Formula & Space group & Theory & Complexity factor of the holes by G0W0 & Hole mass by G0W0, in the lightest direction [mₑ] & Hole mass by G0W0, in the heaviest direction [mₑ] & Assured complexity factor of the holes by G0W0 & Assured density-of-states mass of the holes by G0W0 [mₑ] \\
\hline
Bi1 O3 Sc1 & R3c, No. 161 & G0W0 from r²SCAN & 5.2 & 2.84 & 3.42 & 3.2 & 6.91 \\
In1 S2 Sc1 & R-3m, No. 166 & G0W0 from r²SCAN & 1.7 & 0.15 & 0.88 & 1.7 & 0.49 \\
SrIn2AsP & P21/m & G0W0 from r²SCAN & 1.5 & 0.41 & 1.04 & 1.5 & 0.86 \\
MgAlBiTe & R3m & G0W0 from r²SCAN & 2.9 & 0.09 & 3.72 & 2.9 & 0.27 \\
GeSi3C4 & Pmn21 & G0W0 from r²SCAN & 1.7 & 0.86 & 1.42 & 1.7 & 1.45 \\